* B$_6$Co$_{21}$Ge$_2$ (Fm$\bar{3}$m), manganese-for-cobalt substitution (next to 12 Co), 1-in-21 replacement: PBEsol+DMFT largest screened d-shell local moment in the paramagnetic phase 1.699 Bohr magnetons, maximum equal-time d-shell moment 2.644 Bohr magnetons
* CdFe2O4 (I41/amd), neutral O interstitial, 28-atom cell: PBEsol+DMFT largest screened d-shell local moment in the paramagnetic phase 4.738 Bohr magnetons, maximum equal-time d-shell moment 4.762 Bohr magnetons
* Mn2Ni9Sb (P4/mmm), Pb substituting for Sb, 1 in 4: PBEsol+DMFT largest screened d-shell local moment in the paramagnetic phase 3.408 Bohr magnetons, maximum equal-time d-shell moment 3.597 Bohr magnetons
* vanadium ditelluride (P$\bar{6}$m2): PBEsol+DMFT largest screened d-shell local moment in the paramagnetic phase 0.894 Bohr magnetons, maximum equal-time d-shell moment 2.068 Bohr magnetons